Q: What does AM05 give for the As$_{S}$ defect in MgCdSTe (I2$_1$2$_1$2$_1$) (sublattice concentration 1/8)?
A: The net spin moment of the cell is 1 μB and the largest spin moment on one atom is 0.266 μB.

Q: What does r²SCAN give for the Ge$_{Ag}^{0}$ defect in CaAg$_2$GeF$_8$ (Cmmm) (supercell of 24 atoms)?
A: The net spin moment of the cell is 1 μB and the largest spin moment on one atom is 0.227 μB.

Task: estimate the vdW-DF-cx result for the Zr$_{V}$ defect in TiVCl$_6$ (C2/m) (sublattice concentration 1/4).
Answer: net spin moment of the cell 1 μB and largest spin moment on one atom 2.337 μB

Q: What does vdW-DF-cx give for the Na$_{Ba}$ defect (site 2 of 4) in Ba$_5$CrN$_5$ (C2/m) (sublattice concentration 1/20)?
A: The net spin moment of the cell is 1 μB and the largest spin moment on one atom is 0.086 μB.

Task: estimate the GGA-PBEsol result for the N$_{O}$ defect in Cu$_2$CdO$_4$ (I4$_1$/a) (sublattice concentration 1/16).
Answer: net spin moment of the cell 1 μB and largest spin moment on one atom 0.508 μB

Task: estimate the r²SCAN result for the C$_{N}$ defect (site 2 of 5) in GaAl$_5$N$_5$P (Cm) (sublattice concentration 1/15) (remark: doubtful).
Answer: net spin moment of the cell 0.333 μB and largest spin moment on one atom 0.050 μB

Q: What does r²SCAN give for the Nb$_{Zr}$ defect in cubic MgZrF$_6$ (sublattice concentration 1/4)?
A: The net spin moment of the cell is 1 μB.

Q: What does HSE give for the V$_{Cu}^{0}$ defect in Ca$_3$Mg$_2$Cu$_2$P$_4$ (P-3m1) (supercell of 33 atoms) (remark: doubtful)?
A: The net spin moment of the cell is 0.000 μB and the largest spin moment on one atom is 0.000 μB.

Task: estimate the r2SCAN-L result for N substituting for O (site 2 of 2) in Sc2VAlO6 (R3) (4.17% N).
Answer: net spin moment of the cell 7 μB and largest spin moment on one atom 1.763 μB

Task: estimate the optPBE-vdW result for the Zn$_{As}$ defect (site 3 of 4) in AsS$_2$ (P2$_1$) (sublattice concentration 1/8).
Answer: net spin moment of the cell 0.999 μB and largest spin moment on one atom 0.224 μB

Task: estimate the r²SCAN result for the B$_{C}$ defect in Y$_2$CN$_2$O$_2$ (P6$_3$/mmc) (sublattice concentration 1/6).
Answer: net spin moment of the cell 1 μB and largest spin moment on one atom 0.205 μB

Q: What does GGA-PBEsol give for the Nb$_{i}^{0}$ defect in Cu$_3$NbS$_2$Te$_2$ (Cmm2) (supercell of 32 atoms)?
A: The net spin moment of the cell is 1 μB and the largest spin moment on one atom is 0.322 μB.

Task: estimate the r²SCAN result for a neutral Tl-on-Zn antisite in LiTlZnSe2 (C2/m) (30-atom cell).
Answer: net spin moment of the cell 0.989 μB and largest spin moment on one atom 0.159 μB

Task: estimate the HSE result for the Cu$_{Ni}^{0}$ defect (site 1 of 3) in CoNi$_3$Cu$_2$Al$_6$ (Amm2) (supercell of 24 atoms) (remark: doubtful).
Answer: net spin moment of the cell 2.429 μB and largest spin moment on one atom 1.368 μB

Task: estimate the r2SCAN+rVV10 result for the Mn$_{V}$ defect (site 1 of 4) in HfNbV$_2$C$_4$ (R3m) (x_Mn = 25%) (remark: doubtful).
Answer: net spin moment of the cell 2.055 μB

Q: What does GGA-PBEsol give for the Lu$_{Ta}$ defect in wolframite-type ScTaO$_4$ (P2/c) (x_Lu = 12.5%)?
A: The net spin moment of the cell is 2 μB and the largest spin moment on one atom is 0.231 μB.